## N3WY in Cmcm, neutral W monovacancy (V_W), calculated in a cell of 30 atoms
HSE06 hybrid DFT results
remark: doubtful
computed widest band gap in the vicinity of the Fermi level: 0.656 eV

## CF2Y2 in P-3m1, (11-20) surface plane, thickness t = 7.3 Å
PET-MAD-S 1.6+D3(BJ) (machine-learned potential) results
surface energy: 1.64 J m-2

## F3InTl in C2/m
DFT (PBEsol) results
formation energy from the elements: -2.04 eV per atom

## MgLa3Y2 in P4/mmm, (101) surface, 10.6 Å film
TASK results
workfunction: 2.63 eV

## Ca2GaSi in Amm2
HSE06 hybrid DFT results
density of states within about 0.2 eV of the Fermi energy: 0.213 states/eV per atom
avg. Fermi velocity vF: 6.014 10⁵ m/s

## ilmenite CdSnO3 in R-3, neutral Cd interstitial, 40-atom cell, from the pure elements
r²SCAN+D3(BJ) results
remark: doubtful: the cell, or its vacuum, may be too small for this result
formation enthalpy: 3.13 eV

## AuNiPdSn2 in P3m1
MACE-MPA-0 (machine-learned potential) results
shear modulus (VRH average): 28.10 GPa
VRH Young's modulus: 77.41 GPa
elastic stiffness c11: 145.5 GPa
elastic stiffness c12: 94.72 GPa
elastic stiffness c13: 69.80 GPa
elastic stiffness c33: 188.6 GPa

## B4Ta3 in Immm, Ta-site Ca (Ca_Ta) (7-fold site), substituted fraction x = 1/15
HSE06 hybrid DFT results
remark: doubtful: it includes the strain energy of another functional's geometry
ΔE_sub: 3.07 eV

## ordered In0.6Al0.4P0.2As0.8 in Imm2
r2SCAN meta-GGA results
atomic volume: 25.5 Å³ per atom

## K2Se4TlV in I-42m
r2SCAN meta-GGA results
a-axis lattice constant: 7.942 angstrom
unit cell dimension c: 7.768 angstrom
ρ_calc: 4.402 g/cc
average nearest-neighbor distance ⟨dNN⟩: 2.638 angstrom
closest atom–atom distance: 2.290 angstrom

## Ge4Hf4Ni in C2/m, Hf-site Zr (Zr_Hf) (14-fold site), substituted fraction x = 1/12
PET-OMAD-S (machine-learned potential) results
ΔE_sub: -0.31 eV

## V13Mo3 in Amm2, neutral V vacancy (site 3 of 7), 32-atom cell
r²SCAN+rVV10 results
density of states within about 0.4 eV of the Fermi energy: 1.245 states/eV per atom

## Al2MnWO8 in Cmmm, neutral Al-on-W antisite, 48-atom cell
rMS-RPBEl results
total spin moment ms of the cell: 9.072 μB
maximum local spin moment: 2.667 μB

## Cd2MgSSe2 in P3m1, Se-site Te (Te_Se) (next to 3 Cd and 3 Mg), substituted fraction x = 1/18
r2SCAN meta-GGA results
ΔE_sub: 0.99 eV

## ClLa5Sn3 in P6_3/mcm, Cl-site Br (Br_Cl), substituted fraction x = 1/4
r2SCAN meta-GGA results
a-axis lattice constant: 9.680 angstrom
unit cell dimension c: 6.971 angstrom
mean dopant-site bond length (CN = 8): 3.219 angstrom
atomic volume change ΔΩ/Ω0: 0.558 %

## pyrochlore Ir2O7Y2, O-site Se (Se_O) (next to 2 Ir), substituted fraction x = 1/28
HSE06 hybrid DFT results
remark: doubtful: the run may have ended in a false, metastable or unconverged electronic or spin state
ΔE_sub: 4.12 eV

## Se3V2 in Cm, (010) surface plane, thickness t = 10.3 Å
DFT (PBEsol) results
magnetic moment per atom: 0.20 μB per atom

## Ni2Ta3 in I4/mmm, (110) surface plane, thickness t = 8.9 Å
r²SCAN+rVV10 results
workfunction: 4.75 eV

## PdRh8 in I4/mmm
WC results
computed band gap: 0.00 eV

## Ca2Ge3O8 in C2/m
DFT (PBEsol) results
atomic volume: 11.6 Å³ per atom

## theta-Al2Cu in I4/mcm, Cu-site Ir (Ir_Cu), x_Ir = 12.5%
r2SCAN meta-GGA results
a-axis lattice constant: 6.028 angstrom
unit cell dimension c: 4.811 angstrom
mean dopant-site bond length (CN = 10): 2.549 angstrom
atomic volume change ΔΩ/Ω0: 1.169 %

## Cr4N in Fdd2, (010) surface plane, thickness t = 6.9 Å
r2SCAN meta-GGA results
surface energy: 2.82 J m-2

## AlTaW2 in Immm
r2SCAN meta-GGA results
atomic volume: 16.0 Å³ per atom

## ordered YPt2In0.5Ga1.5 in P-4m2, neutral Ga monovacancy (V_Ga) (5-fold site), vs. pure elements, 30 atoms/cell
r2SCAN meta-GGA results
formation enthalpy: 2.15 eV

## TaNb2W8 in C2/m
SOGGA results
computed band gap: 0.00 eV

## NpSb2 in Cmce, (110) surface plane, thickness t = 8.6 Å
DFT-LDA results
magnetic moment per atom: 1.34 μB per atom

## Co3Ni in R-3m
DFT (PBEsol) results
density of states within about 0.2 eV of the Fermi energy: 1.082 states/eV per atom
avg. Fermi velocity vF: 3.059 10⁵ m/s
spin polarization ratio near the Fermi energy: -71.52 %
shear modulus (VRH average): 121.7 GPa
VRH Young's modulus: 312.5 GPa
elastic stiffness c11: 440.3 GPa

## Ge2Pd2Th in I4/mmm
MACE-MPA-0 (machine-learned potential) results
atomic volume: 19.1 Å³ per atom

## cubic O7V2Zr in Pa-3, vanadium-site W (W_V), substituted fraction x = 1/8
AM05 results
computed widest band gap in the vicinity of the Fermi level: 2.447 eV
computed occupied-unoccupied gap: 0.000 eV
observed: undoped O7V2Zr (Pa-3): optical gap = 2.05 eV (ceramic, 298 K, UV-vis absorption)

## NiPd3Pt3Sn in Amm2
SevenNet-0 (machine-learned potential) results
formation energy from the elements: -0.23 eV per atom

## CoIr2Mo in I4/mmm, (100) surface plane, thickness t = 3.8 Å
SevenNet-0 (machine-learned potential) results
surface energy: 1.98 J m-2

## VW8 in I4/mmm, (100) surface plane, thickness t = 18.8 Å
SOGGA results
remark: doubtful: it includes the strain energy of another functional's geometry
surface energy: 4.55 J m-2